Task: estimate the r²SCAN result for an In atom (bonded to 5 O; to 6 O without the defect; 2.41 Å from the defect) at an O vacancy holding one H (charge +1; as H on metal; the missing O was bonded to 2 In and 1 Ga; nearest metals Ga at 1.9 Å, In at 2.4 Å, In at 2.9 Å, Zn at 3.3 Å and Zn at 4.0 Å) in low-density a-InGaZnO4 (ρ = 4.75 g/cm³) (remark: not checked against measurements; a learned potential made the glass; without the cell's charged background, about 0.2 eV higher per unit of positive charge; with the core hole its sign may differ).
Answer: initial-state In 1s binding energy relative to the average for indium in the defect-free film 0.47 eV and initial-state indium 1s core-electron binding energy minus that of the same atom without the defect 0.08 eV